DFT results

MACE-MPA-0 (machine-learned potential) run on Ca2TiRuO6 (space group P4/mmm) (remark: without LO-TO splitting) finished: maximum zone-center phonon frequency (no LO-TO splitting) = 780 cm^-1
SevenNet-0 (machine-learned potential) run on CuCoAl2 (space group Fm-3m), on the lattice of IrCoAl2 (remark: without LO-TO splitting) finished: maximum zone-center phonon frequency (no LO-TO splitting) = 225 cm^-1
MACE-MPA-0 (machine-learned potential) run on LaPb3 (space group Pm-3m), on the lattice of LaSn3 (remark: without LO-TO splitting) finished: maximum zone-center phonon frequency (no LO-TO splitting) = 136 cm^-1
DFT (PBEsol) run on PbZnSe2 (space group R-3m) (remark: without LO-TO splitting) finished: maximum zone-center phonon frequency (no LO-TO splitting) = 163 cm^-1